Computed values

Compound & Symmetry & System & Theory & Remark & Result \\
\hline
rhombohedral ZrMgAs2 (10-14) & R-3m & - & DFT (r2SCAN) & - & work function 4.52 eV \\
hexagonal W3AlN6 (0001) & P6_3/mcm & - & DFT (r2SCAN) & - & work function 7.04 eV \\
orthorhombic V3Ta2O12 & Pbcn & - & DFT (r2SCAN) & - & density 4.26 g/cm³; energy above competing phases 34 meV/atom; cohesive energy 6.53 eV/atom; states at Fermi level 0.24 per eV per atom \\
monoclinic CdSc4HfAs6O24 & Cm & - & DFT (r2SCAN) & - & shear modulus 71 GPa; Young's modulus 186 GPa \\
orthorhombic BeSiN2 & Pmc2_1 & - & GW (G0W0 from r2SCAN) & - & theoretical band gap 7.25 eV \\
half-Heusler CoTiSb & - & - & DFT (PBEsol) & - & density 7.71 g/cm³ \\
trigonal SbAs2I9 & P3 & - & r2SCAN+rVV10 & - & bulk modulus 8 GPa \\
LiAlSn2F12 & P-31c & - & DFT (r2SCAN) & - & shear modulus 31 GPa; Young's modulus 71 GPa \\
tetragonal Pt50Ba & I4/m & - & DFT (r2SCAN) & - & bulk modulus 240 GPa \\
hexagonal SnPtLu & P-62m & - & DFT (PBEsol) & - & density 13.28 g/cm³; states at Fermi level 0.33 per eV per atom \\
KNH2 & P21/m & (001) surface & r2SCAN+rVV10 & about 1.0 eV less on a face of like energy & semilocal ionisation energy 4.00 eV; semilocal electron affinity 1.31 eV \\
hexagonal RbLaO4C (11-20) & P-6m2 & - & DFT (PBEsol) & - & ionization energy 4.22 eV \\
tetragonal Sn23La32 & I-4 & - & DFT (r2SCAN) & - & energy of formation -0.89 eV/atom \\
SrNd2Os3Si9 & Fmm2 & - & DFT (r2SCAN) & - & bulk modulus 117 GPa \\
irarsite (IrAsS) & P213 & - & G0W0 from r2SCAN (with r2SCAN's spin-orbit coupling added) & - & theoretical least direct gap by G0W0 with spin-orbit coupling 2.67 eV; theoretical excess of the least direct gap over the band gap by G0W0 with spin-orbit coupling 0.51 eV \\
BeGaPTe & R3m & - & the study of doping limits (r2SCAN+rVV10, against HSE06's band edges) & - & p-type doping limit above the valence-band top 0.17 eV; n-type doping limit below the conduction-band bottom 0.62 eV; lower doping limit 0.17 eV \\